Calculated properties

r2SCAN meta-GGA predicts that Ca5Au4Ga (P4/mmm) has a CIELAB lightness of 77, an a* (CIELAB colour) of 9, a CIELAB b* of 10 and a chroma C* of 14.